InGaZnO4 in P2/m, No. 10, Ga-on-Zn antisite paired with an O interstitial (Ga_Zn–O_i), Ga and Zn ordered in rows, charge 0, spin 1/2, about C1 symmetry, nucleus: O with 2 Ga at 1.81 to 1.91 Å and 1 Zn at 2.13 Å, 2.09 Å from the atom with the most spin / r2SCAN on HSE06 geometries (remark: this charge is never the stable one) / electric quadrupole interaction constant eQV_zz/h of O-17 -4.63 MHz / net unpaired spin inside the atomic Voronoi polyhedron 0.382 electrons
CsCu4Se3 in P4/mmm, No. 123, at the r2SCAN equilibrium geometry / r2SCAN with spin–orbit coupling / ρλ along the a axis at constant λ 24.4 ×10⁻¹⁶ Ω m² / ρλ along the c axis at constant λ 148 ×10⁻¹⁶ Ω m² / ρλ product (constant mean free path, from the direction-averaged conductivity) 33.8 ×10⁻¹⁶ Ω m²
Br-loss channel forming AsO2⁻ in DEA to gaseous AsO2Br / CCSD(T)//ωB97X-D3(BJ) (remark: not checked against measurements) / thermochemical onset at 0 K -1.44 eV
HNEt2 adsorbed on β-Si3N4(0001) with 6.0 NH2 and 6.0 NH per nm², intact molecule, surface coverage 0.67 nm^-2 / r2SCAN+rVV10 (remark: not checked against measurements) / binding energy to the surface (negative if bound) -0.49 eV